Simulation summary

Crystal	Symmetry	Case	Functional	Remark	Result
B1 LaS	-	r2SCAN-optimized geometry	LAK + Boltzmann transport with a constant relaxation time	the same calculation in r2SCAN missed its lab check on Hall coefficients for a constant mean free path; without dispersion, so weakly bound layers or chains may lie too far apart	normal Hall coefficient at 295 K (low field, negative for n-type conduction) -2.82 ×10⁻¹⁰ m³/C
Heusler InPd₂Lu	-	r2SCAN-optimized geometry	HSE06 + Boltzmann transport with a constant mean free path	the same calculation in r2SCAN missed its lab check; the mean Hall coefficient's sign depends on the scattering that is assumed	normal Hall coefficient at 295 K (low field, negative for n-type conduction) 0.810 ×10⁻¹⁰ m³/C
PdCa₃	Pnma, no. 62	r2SCAN-relaxed structure, c < a < b	PBEsol + Boltzmann transport with a constant mean free path	the same calculation in r2SCAN missed its lab check; the mean Hall coefficient's sign depends on the scattering that is assumed	ordinary RH (B ∥ a, B → 0, 295 K) 1.64 ×10⁻¹⁰ m³/C; ordinary Hall coefficient R0 at 295 K in a weak field parallel to b (negative for electron-like carriers) 0.316 ×10⁻¹⁰ m³/C; ordinary Hall coefficient R0 in the low-field limit (T = 295 K, H ∥ c, negative for electrons) 10.3 ×10⁻¹⁰ m³/C; orientationally averaged weak-field ordinary Hall coefficient at 295 K 4.07 ×10⁻¹⁰ m³/C
NiTaGe	Pnma, no. 62	r2SCAN cell and atomic positions, with c > a > b	r2SCAN + Boltzmann transport with a constant mean free path	this method missed its lab check; a component's sign depends on the scattering that is assumed	ordinary RH (B ∥ a, B → 0, 295 K) 3.92 ×10⁻¹⁰ m³/C; ordinary Hall coefficient R0 at 295 K in a weak field parallel to b (negative for electron-like carriers) 2.86 ×10⁻¹⁰ m³/C; ordinary Hall coefficient R0 in the low-field limit (T = 295 K, H ∥ c, negative for electrons) 0.621 ×10⁻¹⁰ m³/C; orientationally averaged weak-field ordinary Hall coefficient at 295 K 2.47 ×10⁻¹⁰ m³/C